Simulation summary

Cr₂V₃ [#69] / DFT-r2SCAN / average DOS within approximately ±0.4 eV of the Fermi level 1.165 states/eV per atom
TiPdAs [P-62m] / DFT-HSE06 (remark: doubtful) / volume per atom 15.8 Å³ per atom
MgSr₄Te₅ [#166] / DFT-PBEsol / Debye characteristic temperature from elastic data 210.8 K
B₄MgY [#191], superlattice with 2/2 periodicity / DFT-PBEsol / calculated band-gap energy 0.00 eV
B₇N₄P₃ [#119] / GFN1-xTB (tight binding) (remark: without LO-TO splitting) / highest phonon wavenumber at q = 0 (without LO–TO splitting) 1015 1/cm
ordered Cs₀.₅Rb₀.₅HS [#6] / MACE-MPA-0 (machine-learned potential) (remark: doubtful: the cell is unstable against strain in DFT) / bulk modulus 12 GPa
BiFTe [#186] / DFT-PBEsol / volume per atom 26.7 Å³ per atom
Mg2YAg3 [P4/mmm], on the lattice of Mg2YPd3 / DFT-HSE06 / calculated band-gap energy 0.00 eV
tau-AlMn, -1.6% equibiaxial strain in (110) / r²SCAN+SOC / calculated band-gap energy 0.00 eV
Li2RaGeSe4 [I-42m] / DFT-HSE06 / calculated E_g (direct) 2.454 eV
Mg3Cu2In [P4/mmm], +0.75% biaxial strain in the (001) plane / PBEsol+SOC / average DOS within approximately ±0.2 eV of the Fermi level 0.300 states/eV per atom
CuPdZr [#107] / r²SCAN+SOC / calculated band-gap energy 0.00 eV